According to PBEsol, GaAlNP in Pmm2 has a formation energy of -0.52 eV per atom. At the PBEsol level, Hf$_{2}$SnCaO$_{6}$ in P4/mmm shows a formation energy of -2.94 eV per atom. At the PET-OMAD-S (machine-learned potential) level, SnSi$_{2}$C$_{3}$ in P3m1 (remark: doubtful: it includes the strain energy of another functional's geometry) shows a formation energy of 0.60 eV per atom. At the LDA level, AlSc$_{3}$N$_{4}$ in R$\bar{3}$m shows a formation energy of -2.17 eV per atom. According to MACE-MPA-0+D3(BJ) (machine-learned potential), As$_{2}$OSe$_{2}$ in P4/nmm has a formation energy of -0.32 eV per atom. At the SCAN level, Al$_{2}$RhRu in P2/m (remark: doubtful: it includes the strain energy of another functional's geometry) shows a formation energy of -1.14 eV per atom. At the r2SCAN level, Zr3NbC4 in Pm-3m shows a formation energy of -0.98 eV per atom. At the MACE-MPA-0 (machine-learned potential) level, Y4P2S3 in P-6m2 shows a formation energy of -1.54 eV per atom. At the LDA level, ReMo$_{2}$TiTe$_{8}$ in P$\bar{6}$m2 (remark: doubtful: it includes the strain energy of another functional's geometry) shows a formation energy of -0.17 eV per atom. As measured, GaTe (C2/m) has a formation enthalpy of -78.8 kJ/mol (298 K, calorimetry). According to PET-MAD-S 1.6 (machine-learned potential), ε-gallium(II) telluride in P$\bar{6}$m2 (remark: doubtful: it includes the strain energy of another functional's geometry) has a formation energy of -0.45 eV per atom. According to MACE-MPA-0 (machine-learned potential), TaWSi in Cmcm (remark: doubtful: it relaxed to a cell whose proportions differ from the given one's by over 8%) has a formation energy of 0.03 eV per atom. At the PBE+U level, Co$_{3}$V$_{3}$Li$_{4}$O$_{12}$ in F222 shows a formation energy of -2.02 eV per atom. At the LDA level, ZnMg$_{3}$Te$_{4}$ in Pm$\bar{3}$m shows a formation energy of -0.65 eV per atom. At the PBE level, Pt2Cd3Sn in R3m shows a formation energy of -0.32 eV per atom. At the PW91 level, Fe$_{5}$Ti$_{3}$ in Im$\bar{3}$m (remark: doubtful: it includes the strain energy of another functional's geometry) shows a formation energy of -0.27 eV per atom. According to PET-MAD-S 1.6+D3(BJ) (machine-learned potential), Zn$_{2}$CdMgSe$_{4}$ in Pm has a formation energy of -0.96 eV per atom. According to PBEsol, PbSrSn2Se6 in Imm2 has a formation energy of -0.57 eV per atom. According to LDA, Nb2CSi in R-3m has a formation energy of -0.50 eV per atom. According to PW91, SnPbTl$_{2}$ICl$_{5}$ in Pmmm (remark: doubtful: it includes the strain energy of another functional's geometry) has a formation energy of -0.95 eV per atom. According to PET-OMat-S (machine-learned potential), AlInIr$_{2}$Sc$_{4}$ in Pmmm has a formation energy of -0.73 eV per atom. According to LDA, InLi in R$\bar{3}$m has a formation energy of -0.23 eV per atom. At the r2SCAN level, Ga$_{4}$PAs$_{2}$Sb in Pm (remark: doubtful: it includes the strain energy of another functional's geometry) shows a formation energy of -0.37 eV per atom. According to PBEsol, CrMo$_{4}$Zr$_{3}$N$_{8}$ in P3m1 (remark: doubtful) has a formation energy of -0.90 eV per atom. According to PBE, Ga2Al2Sb3As in R3m has a formation energy of -0.19 eV per atom.